AgCaF3 (Pnma), (010) slab, terminated by half a layer of AgF, with F beneath, from the bulk band edges / HSE06 / ionization potential 7.79 eV
δ-Mn2GeO4, (101) slab, O-terminated, with O beneath, from the bulk band edges / HSE06 / ionization potential 5.28 eV
MgCs2Cl4 (Pnma), (100) slab, Cs-terminated, with half a layer of Cl and Cs beneath, from the bulk band edges / r²SCAN+rVV10 / ionization potential 6.27 eV
OsCa3LiO6 (R-3c), (01-12) slab, terminated by half a layer of LiCa, with O beneath, from the bulk band edges / HSE06 / ionization potential 3.57 eV